First-principles data

Sr(VO)2(PO4)2 [Fdd2, No. 43] | r2SCAN+U (remark: the magnetic order is undecided) | total magnetic moment per atom 0.1 Bohr magnetons per atom
MgRhP [P21/c, No. 14] | r2SCAN+rVV10 | calculated density 5.81 g cm⁻³ | energy relative to the most stable decomposition products 55 meV atom⁻¹ | cohesive energy per atom 4.50 eV/atom | electronic density of states at the Fermi level N(E_F) 0.21 per eV per atom